Cs2HfF4Br2 (C2/m) | TM (remark: doubtful: it relaxed to a cell whose proportions differ from the given one's by over 8%) | electron band mass 2.10 m_e
CdZn5Se4Te2 (P31m) | GLLB-SC | electron band mass 0.11 m_e
KCrS2O8 (P-3) | OFR2 (remark: doubtful) | electron band mass 6.62 m_e
Ca3STe2 (P-3m1) | hybrid DFT (HSE06) | electron band mass 0.36 m_e